DFT results

| crystal | space group | functional | result |
|---|---|---|---|
| AlPtNiMn | #119 | DFT (r2SCAN) | average QTAIM atomic volume of Mn 10.4 Å^3; average QTAIM atomic volume of Ni 13.6 Å^3; average QTAIM atomic volume of Pt 23.6 Å^3; average QTAIM atomic volume of Al 5.9 Å^3 |
| Sc8Se | P-62m | DFT (r2SCAN) | average QTAIM atomic volume of Sc 21.5 Å^3; average QTAIM atomic volume of Se 29.4 Å^3 |